Computed values

At the PBEsol ΔSCF on r2SCAN+rVV10 geometries level, a surface Co atom (bonded to 7 Si, and to Al of the adsorbate; 0.6 Å below the adsorbate-free surface's top heavy atom) beside intact adsorbed AlMeCl2 on pristine CoSi2(111) terminated by a complete Si–Co–Si triple layer (coverage 0.91 per nm²) (remark: its lab check passed, but had no case like this; at best metastable, as a reacted form is lower) shows an E_B(Co 2p3/2) − E_B(substrate Co 2p3/2) of 0.13 eV.

At the DFT-HSE06 level, the N_i defect in dizinc stannate [P4122, tetragonal] (remark: a lower state may be missing; the host's gap may be too narrow; this method missed its lab check) shows an ε(2+/3+) − E_v of 1.07 eV, an E_c − ε(2+/3+) of 2.24 eV, an ε(+/2+) − E_v of 1.57 eV, an E_c − ε(+/2+) of 1.74 eV, an ε(0/+) − E_v of 2.26 eV and an E_c − ε(0/+) of 1.05 eV.

At the DFT-r2SCAN level, B substituting for Ti in amorphous TiN (mean over sites) (remark: not checked against measurements; a learned potential made the glass; some hops differ from the host atom's; only 2 sites gave a value; sites were chosen for an easy hop of the host's atom) shows a defect-pair binding energy with a neighbouring V_Ti (positive: attractive, negative: repulsive) of 0.44 eV and a relative activation energy for vacancy hopping vs Ti (barrier difference less binding) of -0.25 eV.

At the PBEsol + harmonic transition-state theory on rescaled r2SCAN geometries and vibrations level, interstitial H (H_i) diffusion in titanium carbosilicide [P63/mmc, hexagonal] (no tunneling, in the slowest direction, along [001]) (remark: not checked against measurements) shows a base-10 logarithm of the diffusivity D (m²/s) at 100 °C of -24.3, a base-10 logarithm of the diffusivity D (m²/s) at 400 °C of -16.0, a base-10 logarithm of the diffusivity D (m²/s) at 800 °C of -12.2, an activation energy for diffusion from the Arrhenius slope at 400 °C of 1.36 eV and a log₁₀[D₀/(m² s⁻¹)] at 400 °C of -5.7.

At the r2SCAN-D4/SMD//B3LYP-D4 level, the aqueous cleavage of the Si-O bond of Si(OH)3-OC(O)CH3 (a cluster model of deposited SiO2) by water (helped by H3PO4) (3 further explicit waters, etchant at 1 mol/L, associative path) (remark: this method missed its lab check; no saddle was found, so a constrained structure stands in for it; in ωB97M-V/SMD it lies below a neighboring minimum, so is no barrier from that side) shows a ΔG of TS1 for Si-O bond formation at 25 °C with respect to the separate reactants of 29.8 kJ/mol.

At the r2SCAN+rVV10//rev-vdW-DF2 level, the surface reaction Mo(CH2CHCH2)4(ads) → Mo(CH2CHCH2)3(ads) + CH2CHCH2(ads) on NH-covered Mo(110) (9.1 NH per nm²) (1.75 nm² cell) (remark: the same calculation in rev-vdW-DF2 missed its lab check on clean surfaces' barriers; the layer has a lower arrangement that the search missed; it binds differently on the clean surface) shows a ΔE_TS relative to the clean surface (gas-phase reference for both) of 0.90 eV.

According to r2SCAN ΔSCF on HSE06 geometries, an O atom (bonded to 2 Si at 1.64 Å with an angle of 137°; 3.6 Å from the defect's centre; 4.7 Å into the amorphous SiO2 from the other interface) at interstitial C (charge 0; 5.7 Å into the amorphous SiO2 from the interface) in a stack of SiO2 on 4H-SiC(1-100) (remark: atoms' shifts narrowly missed their lab check; one small model of the interface) has an E_B(O 1s, with defect) − E_B(O 1s, same atom without defect) of -0.15 eV.

According to DFT-HSE06, vanadium (V, which isn't a vacancy) on Mg's site in MgO [Fm-3m] (charge +1, spin 1, about D4h symmetry, nucleus: O with 1 V at 2.02 Å and 5 Mg at 2.13 to 2.21 Å, 2.02 Å from the atom with the most spin, mean of 4 alike) (remark: the sign means little, as η is near 1) has a ¹⁷O quadrupolar coupling constant C_Q of -1.29 MHz and an EFG asymmetry parameter η of 0.92.

According to ωB97M-V/SMD//B3LYP-D4 with no outer waters, the aqueous equilibrium [Ge(OH)5]⁻ + C2H4O3 ⇌ [Ge(C2H2O3)(OH)3]⁻ + 2 H2O (ligand, in any protonation state: glycolate) (remark: not checked against measurements, and ωB97M-V/SMD's mean absolute error on binding constants is 9.3 log units) has a log K_eq at 25 °C of 11.5 and a standard Gibbs energy of reaction (Δ_rG°) at 25 °C of -65.8 kJ/mol.

At the DFT-HSE06 level, a nearest-neighbor F_i–Li_Zn pair in indium gallium zinc oxide [P2/m, monoclinic] (Ga and Zn ordered in rows, charge -1, spin 1/2, about C1 symmetry, nucleus: O with 1 Ga at 1.86 Å and 2 Zn at 1.98 to 2.03 Å, 2.31 Å from the atom with the most spin) shows a l = 1 component of the spin population in the atom's PAW sphere of 0.192 electrons.

At the DFT-HSE06 level, Mg on Hf's site in HfO2 [Pca21] (charge -1, spin 1/2, about C1 symmetry, nucleus: Hf with 7 O at 2.02 to 2.24 Å, 2.24 Å from the atom with the most spin) (remark: this charge is never the stable one; the electron may be partly the host's own; the isotropic part lacks core polarization) shows a ¹⁷⁷Hf Fermi contact hyperfine interaction of -16.0 MHz and a ¹⁷⁷Hf anisotropic hyperfine parameter b (A∥ = a + 2b) of 0.33 MHz.

According to DFT-r2SCAN, Si on Hf's site next to a vacancy of O in HfSiO4 [I41/amd] (in its lowest form at each charge) (remark: not checked against measurements) has an Ω_rel for q = +2 with E_F at the valence-band maximum of -10.5 Å^3, a relaxation volume at charge +2, Fermi level at the bottom of the conduction band of -2.6 Å^3, a formation energy shift per percent of tensile biaxial (001) strain, q = +2, at E_F = E_V of 388 meV/%, a rate of change of the formation energy with uniaxial-stress tensile strain along [100], q = +2, Fermi energy at the valence band edge, lowest value over orientations of 70 meV/% and a max ∂E_form/∂ε for [100] uniaxial stress, tension positive, maximum taken over orientations, charge state q = +2, ε_F = VBM of 298 meV/%.

At the RPBE-D3//r2SCAN+rVV10 level, acetic acid adsorbed on Ge(111), with one H on each top Ge atom (coverage 0.80 per nm², intact) (remark: not checked against measurements) shows a binding energy to the surface (negative if bound) of -0.20 eV.

According to rev-vdW-DF2//r2SCAN+rVV10, EtSH adsorbed on bare monoclinic ZrO2(001) (coverage 0.93 per nm², intact) (remark: not checked against measurements; the surface is metastable, as it has a lower form; at best metastable, as a reacted form is lower in r2SCAN+rVV10) has a binding energy to the surface (negative if bound) of -1.04 eV.

According to G0W0@ωB97X-D3(BJ)//ωB97X-D3(BJ), gaseous Sb(OH)2 (name: dihydroxoantimony) (remark: not checked against measurements) has an ionisation energy of occupied level 7, counted from the highest, degenerate levels grouped of 12.8 eV, an ionisation energy of occupied level 8, counted from the highest, degenerate levels grouped of 13.1 eV, an ionisation energy of occupied level 9, counted from the highest, degenerate levels grouped of 14.4 eV, an ionisation energy of occupied level 10, counted from the highest, degenerate levels grouped of 14.8 eV, an ionisation energy of occupied level 11, counted from the highest, degenerate levels grouped of 16.8 eV and an ionisation energy of occupied level 12, counted from the highest, degenerate levels grouped of 18.5 eV.

At the ωB97M-V/SMD//B3LYP-D4 with no outer waters level, the aqueous conversion of [Ce(C6H4O2)2(H2O)4]⁻ (distorted dodecahedral, doublet, ligand bound by 4 phenolic O) to [Ce(C6H4O2)2(H2O)3]⁻ (capped trigonal prismatic, doublet, ligand bound by 4 phenolic O) (balanced by liquid water; ligand, in any protonation state: catecholate) (remark: not checked against measurements) shows a change in standard Gibbs free energy at 25 °C of -6.2 kJ/mol.

According to ωB97M-V/SMD//B3LYP-D4, the second intermediate in the aqueous cleavage of the Si-O bond of Si(CH3)(OH)2-OSi(OH)3 (a cluster model of a low-k organosilicate) by HF with HCl (3 further explicit waters, etchant at 1 mol/L, its parts already together, associative path; at this point: adduct) has a Si-O WBO (bond to leaving group) of 0.35, a net atomic charge of the silicon centre from intrinsic atomic orbitals of 1.85 e, a partial charge on the leaving oxygen from intrinsic atomic orbital analysis of -0.87 e and a Wiberg bond index of the newly formed Si–F bond of 0.54.

According to DFT-r2SCAN, an O atom (bonded to 2 In and 1 Ga; 3.44 Å from the defect) at an O vacancy (charge 0; the missing O was bonded to 2 In and 2 Ga; nearest metals Ga at 1.6 Å, In at 2.0 Å, In at 2.2 Å, Ga at 2.2 Å and Zn at 3.5 Å) in amorphous InGaZnO_x (In/Ga/Zn molar ratio 2/3/1) (remark: not checked against measurements; a learned potential made the glass; with the core hole its sign may differ) has an initial-state O 1s core-level binding energy shift relative to the O average in the defect-free film of 0.04 eV and a ΔE_B(O 1s, initial state) with respect to the same site in the defect-free cell of 0.02 eV.

At the rev-vdW-DF2 level, the reaction COOH* → CO* + OH* on Al-terminated D0₂₃-ZrAl3(110) (remark: this method missed its lab check) shows a transition-state energy relative to the adsorbed reactant of 0.83 eV.

At the HSE06 on r2SCAN geometries level, Cu on Zn's site at the S core of the 30° Shockley partial in ZnS [F-43m] (Burgers vector 1/6⟨112⟩, line along ⟨110⟩, glide plane (111), core structure: glide set, unreconstructed, one defect per 15.2 Å of line) (remark: not checked against measurements) shows a most stable charge state at the dislocation core with the Fermi level at mid-gap of 1 e, a lowest-formation-energy charge state in the bulk crystal, E_F at midgap of -1 e and a Fermi level above the bulk VBM at which the defect in the bulk changes between charge states 0 and -1 of 1.05 eV.

According to DFT-r2SCAN, Pd migration by the vacancy mechanism in RhAl [Pm-3m] (on Al's site, paired with a vacancy of Al) (remark: this method missed its lab check; may not be converged with the cell's size; an upper bound) has an activation energy of diffusion at a fixed vacancy concentration of 3.32 eV.

At the optB88-vdW on rev-vdW-DF2 geometries level, an ordered monolayer of the amine C8H19N (R-NH2 → RNH2*, R = octyl) on unmodified ZrN (100) surface (3.18 molecules per nm², 1 per cell) (remark: not checked against measurements) shows an energy of reaction per attached molecule starting from the unfunctionalised substrate and the gas (negative if downhill) of -1.89 eV.

At the rev-vdW-DF2 level, adsorbed CH3O on Ir(211) with preadsorbed CO at 9.1 per nm² (1.09 nm² cell) (remark: this method missed its lab check on clean surfaces) shows a formation energy (gas-phase references: CH4, H2O, H2) of 1.43 eV and a ΔΔE_ads vs. clean surface (positive = weaker binding) of 1.18 eV.

According to HSE06 on r2SCAN geometries, an O atom (bonded to 1 In and 3 Zn; 3.09 Å from the defect) at interstitial H (charge -1; as a hydroxyl; nearest metals Zn at 2.0 Å, Zn at 2.3 Å, Zn at 2.5 Å, Zn at 2.5 Å and Zn at 2.8 Å) in In-Zn-O in the amorphous phase (In:Zn at. ratio 1:5) (remark: such values missed their lab check; a learned potential made the glass; it may ionize in a larger cell; metals trap two of the electrons, and in HSE06 such forms are almost never as stable as charge +1; the sign means little, as η is near 1) has a ¹⁷O quadrupole coupling C_Q (eQV_zz/h) of 2.15 MHz.